Formula & Symmetry & Case & Functional & Remark & Result \\
\hline
hexagonal Zn3S2Se & P63mc & Te replacing S (site 1 of 2), 1 in every 16 substituted & HSE06 hybrid DFT & doubtful: it includes the strain energy of another functional's geometry & substitution energy 1.0 eV \\
tetragonal La2Ir4CuGa3 & P-4m2 & neutral Cu self-interstitial, 30-atom host supercell & DFT (PBEsol) & doubtful: the average over energy may be far from the value at the Fermi level itself, and can even change the other way & density of electronic states g(E) within roughly 0.4 eV on either side of the Fermi level 0.453 states/eV per atom \\
rhombohedral HfTi4Al2C3 & R3m & Sn replacing Al (next to 6 Al, 3 Hf and 3 Ti), 1 in every 8 substituted & optB86b-vdW & - & density of electronic states g(E) within roughly 0.4 eV on either side of the Fermi level 0.341 states/eV per atom \\
trigonal W2S2SeTe & P3m1 & Po replacing Te (site 1 of 2), 1 in every 8 substituted & rev-vdW-DF2 & doubtful: it includes the strain energy of another functional's geometry & substitution energy 0.7 eV \\
Sr2PdCuAs4 & - & (110) surface slab, ca. 8 Å thick, in the ordered crystal's own setting, outermost Pd sites occupied by Co & DFT (PBEsol) & - & average nearest-neighbor distance 2.546 Å; thickness t measured between outermost atomic centres 6.495 Å; distance from a substituted site to the nearest host atom in the film 2.197 Å \\
monoclinic WSSe & Pm & freestanding sheet, 4-layer & rVV10 & - & electron effective mass 0.52 mₑ \\
BeHgGeSe4 & I-4 & Al substituting for Ge, 1 in 5 & PET-OMat-S (machine-learned potential) & - & substitution energy -1.0 eV \\
ZrTi3N2 & Amm2 & - & HSE12 & - & density of electronic states g(E) within roughly 0.4 eV on either side of the Fermi level 0.332 states/eV per atom \\